Computed values

| crystal | case | functional | remark | electron affinity (EA) [eV] |
|---|---|---|---|---|
| monoclinic FeAsO4 | (001) facet, 11.0 Å film | r2SCAN+rVV10 | not the ground state | 6.20 |